TiO2 [Pnma], (001) surface, 4.5 Å film
functional: PBEsol
surface energy: 0.8 J/m²
measured: TiO2 (rutile, P42/mnm): mean surface energy 2.2 J/m² (surface enthalpy)